Simulation summary

When rhombohedral Li4NCl (R-3m) ((0001)-plane biaxial strain: -1%) is calculated with PET-OMAD-S (machine-learned potential), the strain energy per atom is 0.875 meV/atom and the average of the two in-plane principal stresses (tension taken as positive) is -1.157 GPa.
We ran PET-OMAD-S (machine-learned potential) on cubic Ta4GeC3 (P-43m) (uniaxially strained by +1% along [001]) and found that its strain energy per atom is 0.702 meV/atom and its uniaxial tensile stress (negative in compression) is 1.468 GPa.
When Mg4SiGe (P4/mmm) (-3% uniaxial strain along [100]) is calculated with r²SCAN+D3(BJ), the strain energy per atom is 7.546 meV/atom and the uniaxial tensile stress (negative in compression) is -3.902 GPa.
When rhombohedral Pb3SiS8 (R-3m) ((0001)-plane biaxial strain: +1.6%, cell clamped out of plane) is calculated with PET-MAD-S 1.6 (machine-learned potential), the strain energy per atom is 2.912 meV/atom and the average of the two in-plane principal stresses (tension taken as positive) is 1.162 GPa.
We ran PBE+D3 on rhombohedral In4GaP3As2 (R3m) ((0001)-plane biaxial strain: -2.4%) and found that its strain energy per atom is 12.15 meV/atom and its average of the two in-plane principal stresses (tension taken as positive) is -3.178 GPa.
We ran SevenNet-0 (machine-learned potential) on trigonal Ti5NbN6 (P-3m1) (uniaxially strained by +0.75% along [1-100]) and found that its strain energy per atom is 0.426 meV/atom and its uniaxial tensile stress (negative in compression) is 1.820 GPa.
We ran PET-MAD-S 1.6 (machine-learned potential) on monoclinic V6CN5 (P2/m) ((001)-plane biaxial strain: +2%) and found that its strain energy per atom is 7.659 meV/atom and its average of the two in-plane principal stresses (tension taken as positive) is 6.885 GPa.
We ran PET-OMAD-S (machine-learned potential) on cubic lanthanum dihydride (uniaxially strained by -0.75% along [001]) and found that its strain energy per atom is -0.213 meV/atom and its uniaxial tensile stress (negative in compression) is 0.618 GPa.